Simulation summary

DFT-PBEsol run on LaPt₂Ag₃ (#191) finished: average DOS within approximately ±0.4 eV of the Fermi level = 0.337 states/eV per atom
SOGGA run on Ti₂WNi (#225) finished: average DOS within approximately ±0.4 eV of the Fermi level = 0.722 states/eV per atom
MS-PBEl run on Zr₃RhCu₂Al₃ (#189), point defect Ga_{Al}, dopant: Ga, 16.7% finished: average DOS within approximately ±0.4 eV of the Fermi level = 0.728 states/eV per atom
r²SCAN+SOC run on Ta₂Co (#140), point defect Zr_{Ta}, 1 out of 16 finished: average DOS within approximately ±0.4 eV of the Fermi level = 0.878 states/eV per atom
DFT-PBEsol run on W₂N₃ (#8), point defect Mn_{W} (site 1 of 3), 1 out of 12 finished: average DOS within approximately ±0.4 eV of the Fermi level = 0.312 states/eV per atom
r²SCAN+rVV10 run on GaSn₂Sb (#122) finished: average DOS within approximately ±0.4 eV of the Fermi level = 0.063 states/eV per atom
DFT-HSE06 run on YNi2GeP (I4mm), neutral P interstitial, 25-atom cell finished: average DOS within approximately ±0.4 eV of the Fermi level = 0.313 states/eV per atom
DFT-PBEsol run on NiZnAl4 (Fddd) finished: average DOS within approximately ±0.4 eV of the Fermi level = 0.300 states/eV per atom
HSE12 run on IrGe₂ (#12) (remark: doubtful) finished: average DOS within approximately ±0.4 eV of the Fermi level = 0.242 states/eV per atom
rVV10 run on 1T-TiTe₂, point defect Ge_{Te}, 1 out of 18 finished: average DOS within approximately ±0.4 eV of the Fermi level = 0.563 states/eV per atom
mBEEF run on VNbO₄ (#51) finished: average DOS within approximately ±0.4 eV of the Fermi level = 0.315 states/eV per atom, spin polarization near the Fermi level = 66.04 %, largest on-site spin moment = 1.621 μB
DFT (LDA) run on orthorhombic WB, point defect Ga_{B}, 1 out of 14 finished: average DOS within approximately ±0.4 eV of the Fermi level = 0.387 states/eV per atom
LAK run on ordered Ba₀.₅Sr₀.₅Ir (#26) finished: average DOS within approximately ±0.4 eV of the Fermi level = 0.483 states/eV per atom
rMS-RPBEl run on Zr₆AuSn₂ (#157), point defect V_{Zr}⁰ (13-fold site), 27-atom supercell finished: average DOS within approximately ±0.4 eV of the Fermi level = 1.065 states/eV per atom
DFT-PBEsol run on Y₅Si₃ (#193) finished: average DOS within approximately ±0.4 eV of the Fermi level = 0.677 states/eV per atom
DFT-r2SCAN run on ordered Ta₁.₅Nb₀.₅VC₃ (#99) finished: average DOS within approximately ±0.4 eV of the Fermi level = 0.440 states/eV per atom